Calculated properties

AgGaSiO5 (space group P1) by DFT (r2SCAN) => ΔE_f -1.79 eV atom⁻¹
CoFeF5 (space group P-1) by r2SCAN+U => ΔE_f -2.46 eV atom⁻¹
LaFe2GeC (space group Cmcm) by DFT (r2SCAN) => ΔE_f -0.27 eV atom⁻¹
tetragonal Co4Pd6Pt4Zn (space group I4/mmm, #139) by DFT (PBEsol) => ΔE_f -0.11 eV atom⁻¹
hexagonal Ti2Cr2GaC3 (space group P63/mmc, #194) by DFT (r2SCAN) => ΔE_f -0.58 eV atom⁻¹
MgVN2 (space group P21/c) by r2SCAN+rVV10 => ΔE_f -1.13 eV atom⁻¹
monoclinic NiPd2O5 (space group C2/m, #12) by r2SCAN+U => ΔE_f -0.68 eV atom⁻¹
orthorhombic BiCo2GaO5 (space group Cmcm, #63) by HSE06+D3 => ΔE_f -1.47 eV atom⁻¹
FeNbTe2 (space group Pmna) by DFT (PBEsol) => ΔE_f -0.34 eV atom⁻¹
tetragonal CuGaAlPN4 (space group I-4, #82) by DFT (r2SCAN) => ΔE_f -0.70 eV atom⁻¹
monoclinic V2OS3 (space group C2/m, #12) by r2SCAN+rVV10 => ΔE_f -1.41 eV atom⁻¹
Mg4TeSe3 (space group R3m) by r2SCAN+rVV10 => ΔE_f -1.32 eV atom⁻¹